DFT results

1. amorphous InGaZnO4 (cooled at 3 K/ps), In atom (neighbours O at 2.01, 2.02, 2.13, 2.30 and 2.46 Å; nearest metal Zn at 3.18 Å; 3.83 Å from the defect) at interstitial H (charge +1; as a hydroxyl; nearest metals Ga at 2.3 Å, Ga at 2.7 Å, In at 2.8 Å, Zn at 2.9 Å and In at 3.0 Å): LAK on r²SCAN geometries (remark: such values missed their lab check, which had only other elements; a learned potential made the glass; includes a lasting rearrangement of the glass) C_Q(¹¹⁵In) -321 MHz, EFG asymmetry parameter η 0.87
2. a-InGaO (In:Ga = 1:2), In atom (bonded to 5 O; to 6 O without the defect; 2.43 Å from the defect) at an O vacancy (charge 0; the missing O was bonded to 2 In and 1 Ga; nearest metals Ga at 1.6 Å, In at 1.9 Å, In at 2.4 Å, Ga at 3.0 Å and Ga at 3.4 Å): LAK on r²SCAN geometries (remark: such values missed their lab check, which had only other elements; a learned potential made the glass) C_Q(¹¹⁵In) -127 MHz
3. a-InGaO (In:Ga = 2:1), In atom (bonded to 6 O; 2.63 Å from the defect) at interstitial H (charge +1; as a hydroxyl; nearest metals In at 2.5 Å, In at 2.6 Å, Ga at 2.6 Å, In at 2.6 Å and In at 2.7 Å): HSE06 on r²SCAN geometries (remark: such values missed their lab check, which had only other elements; a learned potential made the glass) C_Q(¹¹⁵In) -140 MHz
4. a-InZnO (In:Zn = 1:1), In atom (bonded to 6 O; 2.96 Å from the defect) at interstitial H (charge -1; as a hydroxyl; nearest metals Zn at 2.7 Å, In at 2.7 Å, In at 2.8 Å, Zn at 2.8 Å and In at 3.0 Å): HSE06 on r²SCAN geometries (remark: such values missed their lab check, which had only other elements; a learned potential made the glass; it may ionize in a larger cell; metals trap two of the electrons, and in HSE06 such forms are almost never as stable as charge +1; includes a lasting rearrangement of the glass) C_Q(¹¹⁵In) -277 MHz
5. amorphous 4:1:1 indium-gallium-zinc oxide, In atom (bonded to 6 O at 2.07 to 2.50 Å), pristine structure from quench run 2: HSE06 on r²SCAN geometries (remark: such values missed their lab check, which had only other elements; a learned potential made the glass) C_Q(¹¹⁵In) 192 MHz
6. amorphous 5:1:6 indium-gallium-zinc oxide, In atom (bonded to 4 O; 3.94 Å from the defect) at an O vacancy holding two H (charge +2; as one H on metal and a hydroxyl; the missing O was bonded to 2 In and 1 Ga; nearest metals Ga at 1.7 Å, In at 2.1 Å, Zn at 3.2 Å, In at 3.3 Å and Zn at 3.4 Å): HSE06 on r²SCAN geometries (remark: such values missed their lab check, which had only other elements; a learned potential made the glass) C_Q(¹¹⁵In) 186 MHz
7. amorphous In-Ga-Zn oxide (In:Ga:Zn = 3:1:2), In atom (bonded to 6 O; 3.97 Å from the defect) at an O vacancy holding one H (charge -1; as H on metal; the missing O was bonded to 3 In and 1 Zn; nearest metals In at 1.7 Å, In at 2.1 Å, In at 2.5 Å, In at 2.7 Å and Zn at 3.7 Å): r2SCAN (remark: such values missed their lab check, which had only other elements; a learned potential made the glass; it may ionize in a larger cell; metals trap two of the electrons, and in HSE06 such forms are almost never as stable as charge +1) C_Q(¹¹⁵In) -264 MHz, EFG asymmetry parameter η 0.09
8. amorphous 1:1:2 indium-gallium-zinc oxide, In atom (bonded to 5 O; 2.71 Å from the defect) at interstitial H (charge +1; as a hydroxyl; nearest metals In at 2.5 Å, Zn at 2.5 Å, In at 2.7 Å, In at 2.7 Å and Zn at 2.7 Å): LAK on r²SCAN geometries (remark: such values missed their lab check, which had only other elements; a learned potential made the glass) C_Q(¹¹⁵In) 188 MHz